Calculated properties

Rh4CuAl3 (space group R-3m) was studied in r2SCAN, where its plasma frequency equals 5.02 eV, its rms Fermi velocity equals 6.15 ×10⁵ m/s, its resistivity times mean free path equals 12.5 ×10⁻¹⁶ Ω m², its lowest plasma frequency equals 4.53 eV, its highest plasma frequency equals 5.25 eV and its resistivity times mean free path along best axis equals 11.7 ×10⁻¹⁶ Ω m².